Calculated properties

We ran B2GP-PLYP-D3(BJ)//ωB97X-D3(BJ) on the gas-phase dissociative ionization e⁻ + Ge(O)Me → GeO⁺ + CH3 + 2 e⁻ (remark: not checked against measurements) and found that its thermodynamic energy threshold E_thr at 0 K is 11.40 eV.